First-principles data

Formula & Space group & System & Method & Remark & Result \\
\hline
NbW3S7Se & P3m1 & - & r2SCAN+D3(BJ) & - & density of states within about 0.4 eV of the Fermi level 0.202 states/eV per atom \\
trigonal Hf2Se3Te & No. 156 & - & PBE+D3(BJ) & - & density of states within about 0.4 eV of the Fermi level 0.174 states/eV per atom \\
tetragonal tellurium & No. 123 & - & LDA (VWN) & - & density of states within about 0.4 eV of the Fermi level 0.575 states/eV per atom \\
cubic P4TlY3 & No. 221 & neutral vacant Y site, supercell of 32 atoms & PBEsol & - & density of states within about 0.4 eV of the Fermi level 0.256 states/eV per atom \\
tetragonal Co3Cu3Pt2 & No. 115 & Ag at the Pt position (next to 8 Co and 4 Cu), doped with 25% silver & PBE & - & density of states within about 0.4 eV of the Fermi level 0.987 states/eV per atom; spin polarisation near the Fermi level -65.30 %; net spin moment of the cell 11.31 μB; largest spin moment on one atom 1.732 μB \\
tetragonal HfNi2Si2 & No. 139 & - & LDA & - & density of states within about 0.4 eV of the Fermi level 0.528 states/eV per atom \\
B2 CoAl & Pm-3m & Ru substituting for Al, 1 in 16 & LDA & - & density of states within about 0.4 eV of the Fermi level 0.659 states/eV per atom; spin polarisation near the Fermi level 2.98 %; net spin moment of the cell 3.481 μB; largest spin moment on one atom 0.993 μB \\
nickeline (nickel arsenide) & No. 194 & (11-20) surface, thickness t = 3.6 Å & LDA & - & density of states within about 0.4 eV of the Fermi level 0.555 states/eV per atom \\
PdPtTe2 & R3m & neutral Pd interstitial, 28-atom cell & LDA & - & density of states within about 0.4 eV of the Fermi level 0.486 states/eV per atom \\
cubic AlNb6Sn & No. 200 & - & PBEsol & - & density of states within about 0.4 eV of the Fermi level 1.180 states/eV per atom \\
Hf4CN3 & R-3m & P substituting for N (site 1 of 2), 1 in 12 & PBEsol & - & density of states within about 0.4 eV of the Fermi level 0.244 states/eV per atom \\
tetragonal CuO4Sn3 & No. 99 & - & PBE+D3(BJ)+U & - & density of states within about 0.4 eV of the Fermi level 0.194 states/eV per atom \\
tetragonal AsNa2PRe2 & No. 99 & Te at the P position, biaxial ε∥ = +3% on (001), doping level 1/4 & LDA & - & density of states within about 0.4 eV of the Fermi level 0.482 states/eV per atom \\
rhombohedral Cr2N5Ti3 & No. 166 & - & PBE & not the ground state & density of states within about 0.4 eV of the Fermi level 0.468 states/eV per atom; spin polarisation near the Fermi level 15.89 %; largest spin moment on one atom 2.112 μB \\
hexagonal C2NbTa & No. 187 & P at the C position (next to 3 Nb and 3 Ta), +1.5% equibiaxial strain parallel to (0001), P doping level 6.25% & PBE & - & density of states within about 0.4 eV of the Fermi level 0.713 states/eV per atom \\
tetragonal tungsten disilicide & - & neutral vacant W site, supercell of 27 atoms & PBEsol & - & density of states within about 0.4 eV of the Fermi level 0.167 states/eV per atom \\
rhombohedral C4TaZr3 & No. 166 & - & PBE & - & density of states within about 0.4 eV of the Fermi level 0.230 states/eV per atom \\
Ge2Si3C3Sn2 & P3m1 & As substituting for Sn (3-fold site), 1 in 6 & PBE & - & density of states within about 0.4 eV of the Fermi level 0.194 states/eV per atom \\
monoclinic CoNi3Si8 & No. 12 & neutral vacant Ni site (site 1 of 2), supercell of 36 atoms & LDA & - & density of states within about 0.4 eV of the Fermi level 0.268 states/eV per atom \\
rock-salt TaC & Fm-3m & neutral C vacancy, 32-atom cell & r2SCAN & - & density of states within about 0.4 eV of the Fermi level 0.305 states/eV per atom \\
SnTe2 & Pa-3 & - & LDA & doubtful & density of states within about 0.4 eV of the Fermi level 0.559 states/eV per atom \\
tetragonal Al6NbW & No. 123 & Zn at the Al position (next to 8 Al and 4 W), doped with 8.33% zinc & r2SCAN & - & density of states within about 0.4 eV of the Fermi level 0.277 states/eV per atom \\
NiAs-type zirconium monotelluride & No. 194 & Pb at the Zr position, site fraction 1/18 & revPBE & - & density of states within about 0.4 eV of the Fermi level 0.485 states/eV per atom \\
tetragonal O6Sr2TaTi & No. 123 & - & SCAN & - & density of states within about 0.4 eV of the Fermi level 0.210 states/eV per atom \\
trigonal NbS3SeW & No. 156 & at a (0001) biaxial strain of +2% & GFN1-xTB (tight binding) & - & density of states within about 0.4 eV of the Fermi level 0.503 states/eV per atom \\
trigonal S2Se2TaW & No. 156 & vanadium at the Ta position, site fraction 1/4 & PBE+D3(BJ) & - & density of states within about 0.4 eV of the Fermi level 0.323 states/eV per atom; spin polarisation near the Fermi level -5.26 %; net spin moment of the cell 1.881 μB; largest spin moment on one atom 1.005 μB \\
tetragonal In3Ta & No. 123 & - & PBE & - & density of states within about 0.4 eV of the Fermi level 0.499 states/eV per atom \\
cubic rhenium trioxide & - & neutral vacant O site, supercell of 32 atoms & MS2 & doubtful & density of states within about 0.4 eV of the Fermi level 0.326 states/eV per atom \\
Se8Sn3Ta & - & 2D sheet & r2SCAN & - & density of states within about 0.4 eV of the Fermi level 0.250 states/eV per atom \\
tetragonal AlCoCuNi & No. 119 & neutral antisite Co on the Al sublattice, supercell of 32 atoms & PBEsol & - & density of states within about 0.4 eV of the Fermi level 1.069 states/eV per atom; spin polarisation near the Fermi level -51.43 %; net spin moment of the cell 10.89 μB; largest spin moment on one atom 1.554 μB \\
tetragonal CSi3 & No. 115 & neutral vacant C site, biaxially strained by +1.2% in the (001) plane, cell of 32 atoms & PBEsol & - & density of states within about 0.4 eV of the Fermi level 0.193 states/eV per atom \\
monoclinic C4NNb4 & No. 8 & - & PBE & - & density of states within about 0.4 eV of the Fermi level 0.323 states/eV per atom; energy of mixing from Nb4N5 and Nb4C5 in the I4/m structure -9.635 meV/atom \\